Formula & System & Method & Remark & ⁷¹Ga C_Q [MHz] & ηQ \\
\hline
non-crystalline Ga-Zn oxide of metal composition Ga:Zn = 5:1 & Ga atom (bonded to 5 O; to 4 O without the defect; 2.33 Å from the defect) at an O vacancy holding one H (charge +1; as H on metal; the missing O was bonded to 3 Ga; nearest metals Ga at 1.6 Å, Ga at 1.9 Å, Ga at 2.3 Å, Ga at 3.2 Å and Ga at 3.6 Å) & r2SCAN & such values missed their lab check; a learned potential made the glass; includes a lasting rearrangement of the glass & 20.1 & 0.66 \\
amorphous In-Ga oxide (In:Ga = 1:5) & Ga atom (bonded to 5 O; 3.27 Å from the defect) at interstitial H (charge -1; as H on metal; nearest metals Ga at 1.6 Å, In at 2.3 Å, Ga at 3.0 Å, In at 3.1 Å and Ga at 3.2 Å) & r2SCAN & such values missed their lab check; a learned potential made the glass; usually not the lowest form at this charge; the sign means little, as η is near 1 & 10.3 & 0.93 \\